Compound & Symmetry & System & Theory & Remark & Density of states within about 0.2 eV of the Fermi level [states/eV per atom] \\
\hline
ScLu$_{3}$Ge$_{4}$ & No. 8 & (010) plane strained biaxially by -2% & HSE06 & doubtful: the average over energy may be far from the value at the Fermi level itself, and can even change the other way & 0.384 \\